1. Ta4TiRu7 (No. 156): r2SCAN density of states within about 0.4 eV of the Fermi level 1.049 states/eV per atom